DFT results

hydroxyl-covered m-HfO$_2$($\bar{1}$11) with terminal OH at 2.3/nm², bridging OH at 2.3/nm² and H$_2$O at 2.3/nm², F atom (bonded to 2 Hf of the surface) of reacted XeF2 (split into Xe (with no bond to the surface) and 2 × F (on Hf)), θ = 0.76 nm⁻² by r²SCAN ΔSCF on r²SCAN+rVV10 geometries (remark: its lab check passed, but had no case like this; other products may be lower) => core-level F 1s binding energy (from the vacuum level of the adsorbate-free surface, calibrated to one measured line) 689.58 eV
Cd(OH)(H$_2$O)$_2$-SeH + Br$_2$ reaction in water (Cd–Se bond oxidation, cluster model of CdSe), 3 more waters included explicitly, 1 mol dm⁻³ etchant, oxidation proceeds stepwise by ωB97M-V/C-PCM//B3LYP-D4 (remark: this method missed its lab check; no saddle was found, so a constrained structure stands in for it; includes the metal's uptake of water; the metal may hold too few waters) => Gibbs energy of the first transition state relative to the separated reactants (Se-Br forms, 25 °C) -4.1 kJ/mol, Gibbs energy of the third transition state relative to the separated reactants (Se-Br forms, 25 °C) -87.9 kJ/mol
ZrSi$_2$ (space group Cmcm), added P atom, Si-site kick-out, with the displaced Si kept in the cell by LAK + defect scattering theory (remark: not checked against measurements; a host atom left its site as it relaxed) => residual resistivity in the dilute limit (averaged over directions) 69.4 μΩ cm per at.%
wurtzite AlN, point defect Ni$_{i}$, orientation-averaged, net charge +1 e, 1 unpaired e⁻, free-carrier scattering not included by r²SCAN + T-matrix and Boltzmann transport (remark: this method missed its lab check on dopants that give free carriers; the defect's scattering is probably a little low; leaves out scattering by the defect's spin or reorientation) => threshold defect concentration (lowering the lattice thermal conductivity at 300 K by 10%) 2.1e+18 cm⁻³, threshold defect concentration (lowering the lattice thermal conductivity at 300 K by 50%) 3.8e+19 cm⁻³
hexagonal La2O3 (space group P-3m1), Hf on La's site next to Zr on La's site, charge +1, spin 1/2, about Cs symmetry, nucleus: La with 7 O at 2.39 to 2.83 Å, 5.09 Å from the atom with the most spin by HSE06 hybrid DFT (remark: this charge is never the stable one) => net spin on the atom (in its Voronoi cell) 0.038 electrons, net p spin on the atom (in its PAW sphere) 0.001 electrons, net d spin on the atom (in its PAW sphere) 0.015 electrons, net f spin on the atom (in its PAW sphere) 0.005 electrons
an extra Ag atom in amorphous Ru50Zr50, relaxed from the largest voids, mean over sites by r2SCAN meta-GGA (remark: a learned potential made the glass) => Bader charge of Ag (at rest) -0.94 e, Bader volume of Ag (at rest) 21.0 Å³, magnetic moment of Ag (at rest) 0 μB, distance from Ag to its nearest atom (at rest) 2.69 Å
O_i in the interfacial region of HfO$_2$ on Si(001), interface 2, lower Si (001) face/HfO$_2$, 0.9 Å on the Si side, 2 Si coordination for charge 0, 2 Si coordination for charge -2 by r2SCAN meta-GGA (remark: one site in one model; shallow levels aren't counted) => stable charge across the gap of Si 0.00 e
HfZrO$_4$ (space group Pc), Mg$_{Hf}$-V$_{O}$ associate, polar orthorhombic phase, Hf and Zr in alternate (001) planes, charge -1, spin 1/2, on the O site with 2 Hf and 1 Zr at a mean 2.11 Å, about C1 symmetry, nucleus: O with 1 Hf at 2.07 Å and 2 Zr at 2.07 to 2.17 Å, 4.21 Å from the atom with the most spin by HSE06 hybrid DFT => principal ¹⁷O hyperfine value (smallest in size) -11.4 MHz, principal ¹⁷O hyperfine value (middle in size) -11.5 MHz, principal ¹⁷O hyperfine value (largest in size) -16.9 MHz, core-polarization part of the isotropic ¹⁷O hyperfine coupling 1.19 MHz
Si vacancy defect near the (001) Si/Al$_2$O$_3$ interface, 4.6 Å into the Si from interface 2, the lower (001) face of Si against Al2O3, at a site bonded to 4 Si by HSE06 hybrid DFT (remark: one site in one model) => net spin moment (charge state +1) 1 μB, shortest distance across the vacancy, Si-Si (charge state +1) 2.77 Å, largest Hirshfeld spin of one atom, on Si (charge state +1) 0.44 μB
CH3N(CH3)CHCH adsorbed on Co/Si-terminated CoSi2(110) by optB88-vdW//rev-vdW-DF2 (remark: the same calculation in rev-vdW-DF2 missed its lab check) => formation energy (against CH4(g), NH3(g) and H2(g)) 3.06 eV
amorphous In-Ga-O with In:Ga = 2:1, Ga atom (bonded to 5 O at 1.88 to 2.02 Å), defect-free, melt-quenched sample 6 by r²SCAN with semicore states (remark: such values missed their lab check; a learned potential made the glass) => quadrupole coupling C_Q of ⁷¹Ga 9.0 MHz
zinc-blende ZnSe (space group F-43m), interstitial Ar by r²SCAN with HSE06 band edges (remark: the carriers may be the host's own; a lower state may be missing; the host's gap may be too narrow) => transition level above valence band (+2/0) 0.61 eV, transition level below conduction band (+2/0) 1.81 eV
H-terminated Si(001)-(2×1), band of the bend of SiH bonded to two Si (mixed with the bend of H bonded to two Si; the lower in wavenumber of 2 such; one mode per cell) at the reacting site after the step H* + H* → H2(g) (with both atoms from the first of two neighbouring top atoms that aren't dimerised (SiH-H and SiH-H); each site atom also has an outer H), 2.4 nm² per periodic cell by rev-vdW-DF2 (remark: not checked against measurements; the product may have lower forms) => infrared intensity (per cell, field normal to the surface) 0.1 km/mol
first transition state in the aqueous acid hydrolysis of the Si-O bond of Si(OSiH$_3$)F$_2$-OSiH$_3$ (a cluster model of SiO$_2$) with H$_3$O⁺, 4 further explicit waters, etchant at 1 mol/L, associative path; at this point: Si-O forms by ωB97M-V/SMD//B3LYP-D4 => Si-O Wiberg bond order (bond to the leaving group) 0.71, intrinsic atomic orbital charge on the central Si 2.01 e, intrinsic atomic orbital charge on the leaving O -1.00 e, Si-O Wiberg bond order (forming bond) 0.21
amorphous Ga-Zn-O with Ga:Zn = 1:2, Ga atom (neighbours O at 1.82, 1.88 and 1.89 Å; H at 1.57 Å; nearest metal Zn at 3.15 Å; 1.57 Å from the defect) at interstitial H (charge -1; as H on metal; nearest metals Ga at 1.6 Å, Zn at 2.9 Å, Zn at 3.1 Å, Ga at 3.2 Å and Zn at 3.4 Å) by HSE06 ΔSCF on r²SCAN geometries (remark: not checked against measurements; a learned potential made the glass; usually not the lowest form at this charge; without the cell's charged background, about 0.2 eV higher per unit of positive charge) => core-level Ga 2p binding-energy shift (relative to its element's mean in the defect-free film) -0.55 eV
fluorinated anatase TiO2(101), with 5.2 terminal F and 5.2 bridging F per nm², reacted MoO2Cl2 (turned into Cl2FMoO2 (with F from the slab, on F and Ti)), coverage 0.86 per nm² by r²SCAN on r²SCAN+rVV10 geometries (remark: other products may be lower) => shift of the vacuum level by the adsorbate (relative to the adsorbate-free surface) -0.46 eV